Calculated properties

trigonal Mg3S2Te (P3m1, No. 156) by PBE0 => calculated energy gap 2.9 eV
rhombohedral MnO12V7 (R-3, No. 148) by PBE+U => cell length a 10.56 Å, c 6.610 Å